r2SCAN meta-GGA run on 2H-LiTaSe₂ finished: energy separation between the two highest valence bands = 0.57 eV
r2SCAN+rVV10 run on Rb2Ni3Te4 [Fmmm] finished: energy separation between the two highest valence bands = 0.52 eV
r2SCAN meta-GGA run on SrLaO₂Br [Cmcm, orthorhombic] finished: energy separation between the two highest valence bands = 0.00 eV
r2SCAN meta-GGA run on Y₂OS₂ [P2₁/c, monoclinic] finished: energy separation between the two highest valence bands = 0.11 eV
r2SCAN+rVV10 run on KNa₅Br₆ [C2/m, monoclinic] finished: energy separation between the two highest valence bands = 0.00 eV
r2SCAN+rVV10 run on BaGa2GeSe6 [P1] finished: energy separation between the two highest valence bands = 0.12 eV
r2SCAN+rVV10 run on Cs₄Pm₃HoS₈ [R-3m, rhombohedral] finished: energy separation between the two highest valence bands = 0.00 eV
r2SCAN meta-GGA run on CaAg₂GeS₄ [I-42m, tetragonal] finished: energy separation between the two highest valence bands = 1.86 eV
r2SCAN+rVV10 run on Cs2GeTeS2 [C2/m] finished: energy separation between the two highest valence bands = 0.22 eV
r2SCAN+rVV10 run on Ba₃Bi₂S₇ [C2/m, monoclinic] finished: energy separation between the two highest valence bands = 0.00 eV
r2SCAN meta-GGA run on BeCdGe₂P₄ [I-4, tetragonal] finished: energy separation between the two highest valence bands = 0.00 eV
r2SCAN+rVV10 run on CdAl₄Sb₄S [R3m, rhombohedral] finished: energy separation between the two highest valence bands = 0.00 eV
r2SCAN+rVV10 run on Rb₂PrCl₅ [Pnma, orthorhombic] finished: energy separation between the two highest valence bands = 0.00 eV
r2SCAN+rVV10 run on C₈H₁₁N₃O₆S [P-1, triclinic] finished: energy separation between the two highest valence bands = 0.06 eV
r2SCAN meta-GGA run on Ca3Sn2Si4O14 [C2/c] finished: energy separation between the two highest valence bands = 0.00 eV
r2SCAN+rVV10 run on RbCaBr₂Cl [P4/mbm, tetragonal] finished: energy separation between the two highest valence bands = 0.00 eV
r2SCAN+rVV10 run on C₆H₆N₄Ni [Pbcn, orthorhombic] finished: energy separation between the two highest valence bands = 0.00 eV
r2SCAN+rVV10 run on C₂₀H₂₀N₄O₆S₂ [P-1, triclinic] finished: energy separation between the two highest valence bands = 0.02 eV
r2SCAN+rVV10 run on NaClO2·3H2O [P-1] finished: energy separation between the two highest valence bands = 0.07 eV
r2SCAN+rVV10 run on C₁₅H₁₇F₂NO [P-1, triclinic] finished: energy separation between the two highest valence bands = 0.10 eV
r2SCAN+rVV10 run on C₁₅H₁₂BrNO [P2₁, monoclinic] finished: energy separation between the two highest valence bands = 0.00 eV
r2SCAN meta-GGA run on Ba2HfTiO6 [Fm-3m] finished: energy separation between the two highest valence bands = 0.00 eV
r2SCAN+rVV10 run on Tl₃DyAc₂Te₆ [C2/m, monoclinic] finished: energy separation between the two highest valence bands = 0.83 eV
r2SCAN+rVV10 run on C₄S₃Cl₄ [P-1, triclinic] finished: energy separation between the two highest valence bands = 0.02 eV
r2SCAN meta-GGA run on Ti₂PdPtGe₂ [Pm, monoclinic] finished: energy separation between the two highest valence bands = 0.00 eV
r2SCAN meta-GGA run on BaWO₄ [P2₁/c, monoclinic] finished: energy separation between the two highest valence bands = 0.00 eV
r2SCAN+rVV10 run on 2H-SnS2 [P-3m1] finished: energy separation between the two highest valence bands = 0.02 eV
r2SCAN meta-GGA run on SrSnO₃ [P2₁/c, monoclinic] finished: energy separation between the two highest valence bands = 0.00 eV
r2SCAN meta-GGA run on YPO4 [Cmcm] finished: energy separation between the two highest valence bands = 0.00 eV
r2SCAN+rVV10 run on LiTl₂SnBr₅ [Cmc2₁, orthorhombic] finished: energy separation between the two highest valence bands = 0.04 eV
r2SCAN+rVV10 run on BaTeSe₃ [P2₁/m, monoclinic] finished: energy separation between the two highest valence bands = 0.16 eV
r2SCAN meta-GGA run on K₂Sr(SeO₄)₂ [R-3m, rhombohedral] finished: energy separation between the two highest valence bands = 0.01 eV